First-principles data

Na6OSe2 [P-3m1], on the lattice of Na6OTe2 by PBEsol (remark: without LO-TO splitting) => maximum zone-center phonon frequency (no LO-TO splitting) 341 1/cm
tetragonal BeCuAgGeS4 [#82], on the lattice of BeCuAgGeSe4 by PBEsol (remark: without LO-TO splitting) => maximum zone-center phonon frequency (no LO-TO splitting) 417 1/cm
tetragonal B2Al3As5 [#119] by r2SCAN (remark: without LO-TO splitting) => maximum zone-center phonon frequency (no LO-TO splitting) 614 1/cm
Rh3Zn2Sb [P-3m1] by PBEsol (remark: without LO-TO splitting) => maximum zone-center phonon frequency (no LO-TO splitting) 206 1/cm
rhombohedral ordered Na0.5Li0.5SnBr3 [#146], on the lattice of NaLiSn2Cl6 by PET-MAD-S 1.6 (machine-learned potential) (remark: without LO-TO splitting) => maximum zone-center phonon frequency (no LO-TO splitting) 252 1/cm
tetragonal NiSn4 [#139], +2.4% biaxial strain in the (001) plane by r2SCAN (remark: without LO-TO splitting) => maximum zone-center phonon frequency (no LO-TO splitting) 162 1/cm
beta-gallium(II) sulfide [#194], +3% uniaxial strain along [11-20] by LDA (remark: without LO-TO splitting) => maximum zone-center phonon frequency (no LO-TO splitting) 368 1/cm; vs lab value: unstrained GaS (β, P63/mmc): highest zone-centre phonon = 360.6 cm⁻¹ (single crystal, 298 K, A1g, highest Raman-active mode, Raman scattering)
monoclinic Sr4CdPbP2As2 [#6] by MACE-MPA-0 (machine-learned potential) (remark: without LO-TO splitting) => maximum zone-center phonon frequency (no LO-TO splitting) 289 1/cm